1. MnGe2Te4 [R-3m]: r2SCAN+U+rVV10 atomic volume 27 A^3/atom
2. F5HfTl [P21/c]: DFT (r2SCAN) ε_elec from r2SCAN 2.87